First-principles data

otherwise H-covered Si(001)-2×1, reaction GeH3SiH3(g) → GeH3* + SiH3* (dissociative adsorption) at the two atoms of one dimer (bare Si and bare Si), 2.36 nm² cell by r²SCAN+rVV10 → final-state Ge–Si bond length (new bond) 2.37 Å, length of the new Si-Si bond in the product 2.33 Å